DFT results

r2SCAN+rVV10 predicts that the tetragonal polymorph of Hf$_{0.5}$Zr$_{0.5}$O$_{2}$ (P42/nmc) with 12.5% of its cation sites taken by Ga and 12.5% by Ta (zero external stress, random alloy modelled by one Hf$_{12}$Zr$_{12}$Ga$_{4}$Ta$_{4}$O$_{64}$ SQS) has an effective coordination number of Ta of 5.9, a mean bond length of Ta of 2.008 Å, an effective coordination number of O of 3.0 and a mean bond length of O of 2.079 Å. HSE06 predicts that a manganese-for-tin substitution in rutile tin dioxide (space group P4$_{2}$/mnm) (ground-state structure at each charge state q) (remark: the supercell may bias an open shell's anisotropy; not checked against measurements) has a change in formation energy at a hydrostatic volume change of -1.5% (charge 0) of -175 meV, a change in formation energy at a hydrostatic volume change of +1.5% (charge 0) of 164 meV, a change in formation energy at -2% biaxial strain in the (001) plane (charge 0) of -253 meV, a change in formation energy at +2% biaxial strain in the (001) plane (charge 0) of 203 meV, a change in formation energy at -1% strain under uniaxial stress along [100] (charge 0) of -24 meV and a change in formation energy at +1% strain under uniaxial stress along [100] (charge 0) of 24 meV. transition-state theory on rev-vdW-DF2//r2SCAN+rVV10 predicts that the reaction Hf(NMe2)4 → HfC8H24N4(H)* (in which the surface's O-H bond parts, with what it took from the surface in brackets; Hf(NMe2)4 = tetrakis(dimethylamido)hafnium) at a full inhibitor layer of trimethoxy(propyl)silane (bound by Si(nPr)(OMe)3 + H* → SiC5H13O2* + CH4O; 2.5 per nm²), less one molecule per cell, on a-HfO$_{2}$ (6.7 OH/nm²) (1.19 nm² slab cell, gas phase at 10 Pa) (remark: not checked against measurements; one patch of a glass that a learned potential made; the product can fall back, so it assumes a further step that takes 1 s; with estimated vibrations) has a log10 of the net rate per site in s⁻¹, ignoring competing reactions (150 °C) of -15.2, a log10 of the net rate per site in s⁻¹, ignoring competing reactions (250 °C) of -16.3 and a log10 of the net rate per site in s⁻¹, ignoring competing reactions (350 °C) of -17.0. r2SCAN+rVV10 gives the (31$\bar{4}$0) 180° domain wall in wurtzite ZnS (IDB* with kinks 3.5 u.c. apart, migration step = shift of the existing kinks, -4% biaxial strain ⊥ c) (remark: this method missed its lab check) an expansion across the wall of 8 pm. HSE06-D3(BJ)//r2SCAN+rVV10 with a ωB97M-V cluster correction gives the etch step (*O)3HfF + H2O(g) → (*O)2HfF(OH)···*OH (H2O adding across the Hf-O back bond; Hf in place of the reacting Si atom) on (101) surface of α-cristobalite SiO$_{2}$ with a single-silanol density of 4.9 nm⁻² (simulation box with 1.63 nm² in-plane area) (remark: r2SCAN+rVV10 missed its lab check on barriers) an activation barrier (from the adsorbed state) of 0.94 eV, a transition-state energy (relative to the separated reactants) of -0.17 eV and a reverse barrier of 0.20 eV. DD-r2SCAN gives Zn on Si's site in diamond cubic Si (space group Fd-3m) (in its lowest form at each charge) an isotropic principal value of the elastic dipole (positive if it expands the crystal) (charge -2, Fermi level at the valence band top) of 0.8 eV. DD-PBE0 gives interstitial O in amorphous In-Ga oxide (In:Ga = 1:5) (at a site where it rests at charge 0 as a peroxide ion, with O bonded to Ga at 2.00 Å, Ga at 2.02 Å, and O bonded to Ga at 1.86 Å, In at 2.52 Å, Fermi level at the conduction band minimum, against ½O2) (remark: a learned potential made the glass; not checked against measurements, and a related check on crystals missed; one site in one model) a formation energy (charge 0) of 0.93 eV and a formation energy (charge -2) of -2.43 eV. r2SCAN with semicore states gives an O atom (bonded to 1 In, 1 Ga and 1 Zn at 1.83 to 2.10 Å) (the lower in coupling of 2 such) in amorphous mixed oxide of indium, gallium and zinc in the atomic proportions 4:2:3 (melt-quench model no. 6, without defects) (remark: such values missed their lab check; a learned potential made the glass) a quadrupole coupling C_Q of ¹⁷O of 4.27 MHz. PBE0-D3(BJ)/SMD//B3LYP-D4 predicts that Si–O bond cleavage in Si(OH)$_{2}$F-OSiH$_{3}$ (SiO$_{2}$ cluster model) by HF with HCl in aqueous solution (3 more waters included explicitly, 1 mol dm⁻³ etchant with its components already associated, proceeds associatively) (remark: this method missed its lab check; in ωB97M-V/SMD it lies below a neighboring minimum, so is no barrier from that side) has a Gibbs energy of the third transition state relative to the separated reactants (Si-O breaks, 25 °C) of 36.7 kJ/mol. transition-state theory on optB88-vdW//r2SCAN+rVV10 predicts that the reaction OH* + AcOH → OAc* + H2O (AcOH = acetic acid) on OH-terminated a-MoO$_{3}$ (4.1 OH/nm²) as a model for molybdenum native oxide (1.46 nm² slab cell, gas phase at 10 Pa) (remark: r2SCAN+rVV10 missed its lab check on sticking probabilities; a lower path may exist; one patch of a glass that a learned potential made) has a log10 of the net rate per site in s⁻¹, ignoring competing reactions (150 °C) of 3.5, a log10 of the net rate per site in s⁻¹, ignoring competing reactions (250 °C) of 3.2, a log10 of the net rate per site in s⁻¹, ignoring competing reactions (350 °C) of 2.7 and a log10 of the net rate per site in s⁻¹, ignoring competing reactions (450 °C) of 2.2. harmonic transition-state theory on r2SCAN+rVV10//rev-vdW-DF2 predicts that the reaction MoO2(NH2)* → MoO(NH)(OH)* on Mo/N-terminated β-Mo2N(001) (remark: the same calculation in rev-vdW-DF2 missed its lab check on barriers) has a log10 of the forward rate constant in s⁻¹ (200 °C) of -2.4, a log10 of the forward rate constant in s⁻¹ (300 °C) of 0.3, a log10 of the forward rate constant in s⁻¹ (400 °C) of 2.2 and a log10 of the backward rate constant in s⁻¹ (300 °C) of 5.7. HSE06 on r2SCAN geometries predicts that an O atom (bonded to 1 Ga and 2 Zn; 2.54 Å from the defect) at interstitial H (charge +1; as a hydroxyl; nearest metals Ga at 2.3 Å, In at 2.6 Å, Ga at 2.6 Å, Zn at 2.7 Å and Ga at 2.9 Å) in amorphous InGaZnO$_{4}$ (remark: such values missed their lab check; a learned potential made the glass) has a quadrupole coupling C_Q of ¹⁷O of 5.40 MHz.